Computed values

Task: estimate the vdW-DF-cx result for an ultrathin sheet of ordered Sn0.5Ge0.5S2.
Answer: EA 5.64 eV

Task: estimate the r2SCAN meta-GGA result for a sheet of MgI2.
Answer: EA 2.50 eV